DFT results

Calculations on Sc3GeN3 in P4/mmm, no. 123 with r²SCAN yield a compression modulus of 139 GPa.